## Sc6Sn5 in #72
r²SCAN results
volumetric mass density: 5.58 g/cc
E_compound − E_competing phases: -6 meV per atom
cohesive energy (E_coh): 4.41 eV per atom
D(EF): 0.66 per eV per atom

## LaNiO3 in R-3c
r²SCAN+U results
volumetric mass density: 7.16 g/cc
E_compound − E_competing phases: -41 meV per atom
D(EF): 0.13 per eV per atom
experiment: density 7.212 g/cm³ (perovskite, from unit-cell volume)

## NaHfF5 in #63
r²SCAN results
volumetric mass density: 4.90 g/cc
E_compound − E_competing phases: 17 meV per atom
cohesive energy (E_coh): 5.50 eV per atom

## CuAuSn2 in #164
r²SCAN results
volumetric mass density: 9.99 g/cc
E_compound − E_competing phases: -15 meV per atom
D(EF): 0.30 per eV per atom

## RbKPdO2 in Imm2
r²SCAN results
volumetric mass density: 5.12 g/cc
E_compound − E_competing phases: 8 meV per atom
cohesive energy (E_coh): 3.42 eV per atom

## KBaCoH6 in #216
r²SCAN results
volumetric mass density: 3.36 g/cc
E_compound − E_competing phases: -49 meV per atom
cohesive energy (E_coh): 2.88 eV per atom

## BiHg2F5 in #38
optB86b-vdW results
volumetric mass density: 8.54 g/cc
E_compound − E_competing phases: 54 meV per atom

## Cu3SnS4 in I-42m
r²SCAN results
volumetric mass density: 4.72 g/cc
E_compound − E_competing phases: -18 meV per atom
D(EF): 0.48 per eV per atom
experiment: density 4.56 g/cm³ (kuramite)

## CaHg2Cd3 in #191
r²SCAN results
volumetric mass density: 8.82 g/cc
cohesive energy (E_coh): 1.24 eV per atom
D(EF): 0.425 per eV per atom

## Li3(N3)Br2 in C2/m
r²SCAN results
volumetric mass density: 2.89 g/cc
E_compound − E_competing phases: 31 meV per atom

## NaAgO in #139
r²SCAN results
volumetric mass density: 4.77 g/cc
E_compound − E_competing phases: -37 meV per atom
cohesive energy (E_coh): 3.17 eV per atom

## KTaH3 in #221
r²SCAN results
volumetric mass density: 5.86 g/cc
E_compound − E_competing phases: 351 meV per atom

## GeSb2I2 in R-3m
r²SCAN+rVV10 results
volumetric mass density: 5.32 g/cc
E_compound − E_competing phases: 51 meV per atom
cohesive energy (E_coh): 2.66 eV per atom

## ordered GaI0.5Cl3.5 in #5
r²SCAN+rVV10 results
volumetric mass density: 2.89 g/cc
E_compound − E_competing phases: 25 meV per atom
cohesive energy (E_coh): 2.76 eV per atom

## CsK4SbTe in P4/mmm
r²SCAN+rVV10 results
volumetric mass density: 3.07 g/cc
E_compound − E_competing phases: 17 meV per atom
cohesive energy (E_coh): 2.24 eV per atom

## K2LiBAs2 in Immm
r²SCAN+rVV10 results
volumetric mass density: 2.49 g/cc
cohesive energy (E_coh): 3.07 eV per atom

## YOsGe3 in #107
DFT-LDA results
volumetric mass density: 8.96 g/cc
D(EF): 0.35 per eV per atom

## perovskite KCoF3 in #221
r²SCAN+U results
volumetric mass density: 3.83 g/cc
E_compound − E_competing phases: -28 meV per atom
experiment: density 3.82 g/cm³ (perovskite)

## Sb2Se2S in #166
rev-vdW-DF2 results
volumetric mass density: 5.51 g/cc
E_compound − E_competing phases: -2 meV per atom

## Pb2WO5 in #12
r²SCAN results
volumetric mass density: 7.98 g/cc
E_compound − E_competing phases: 4 meV per atom
cohesive energy (E_coh): 5.35 eV per atom

## CaCuO2 in #38
rev-vdW-DF2 results
volumetric mass density: 4.60 g/cc
E_compound − E_competing phases: 41 meV per atom

## NaNbBr2Cl6 in P-1
r²SCAN+rVV10 results
volumetric mass density: 2.86 g/cc
E_compound − E_competing phases: 45 meV per atom
cohesive energy (E_coh): 3.19 eV per atom

## Ba3Sr2Ge3 in #121
r²SCAN results
volumetric mass density: 4.65 g/cc
E_compound − E_competing phases: 43 meV per atom
cohesive energy (E_coh): 3.30 eV per atom
D(EF): 0.30 per eV per atom

## Ca2AuIn in #225
r²SCAN results
volumetric mass density: 6.32 g/cc
E_compound − E_competing phases: 84 meV per atom
cohesive energy (E_coh): 3.13 eV per atom
D(EF): 0.53 per eV per atom

## Ba2HgO3 in P-6m2
r²SCAN+rVV10 results
volumetric mass density: 6.54 g/cc
E_compound − E_competing phases: 58 meV per atom
cohesive energy (E_coh): 4.37 eV per atom

## CoAsO4 in #65
r²SCAN results
volumetric mass density: 6.17 g/cc
cohesive energy (E_coh): 4.42 eV per atom

## Ba3GeTeS4 in R3m
r²SCAN results
volumetric mass density: 4.24 g/cc
E_compound − E_competing phases: 90 meV per atom
cohesive energy (E_coh): 4.38 eV per atom

## LaScO3 in #161
r²SCAN results
volumetric mass density: 5.77 g/cc
E_compound − E_competing phases: 21 meV per atom
cohesive energy (E_coh): 7.11 eV per atom
experiment: LaScO3 (perovskite, Pnma): density 5.786 g/cm³ (from unit-cell volume)

## KNbOCl4 in #5
r²SCAN+rVV10 results
volumetric mass density: 2.91 g/cc
E_compound − E_competing phases: -11 meV per atom
cohesive energy (E_coh): 4.36 eV per atom

## NaMgF3 in #161
r²SCAN results
volumetric mass density: 3.05 g/cc
E_compound − E_competing phases: 11 meV per atom
cohesive energy (E_coh): 4.59 eV per atom
experiment: NaMgF3 (orthorhombic perovskite, Pnma): density 3.058 g/cm³ (298 K)

## ice XI (H2O)
r²SCAN results
volumetric mass density: 0.98 g/cc
E_compound − E_competing phases: -351 meV per atom
cohesive energy (E_coh): 3.55 eV per atom
experiment: density 0.92 g/cm³ (ice XI (orthorhombic)); H2O (ice, P63/mmc): cohesive energy 977.22 kJ/mol (270 K, enthalpy of atomisation from thermochemical data)

## LiRaBr3 in I4/mcm
r²SCAN+rVV10 results
volumetric mass density: 5.50 g/cc
E_compound − E_competing phases: 24 meV per atom
cohesive energy (E_coh): 3.72 eV per atom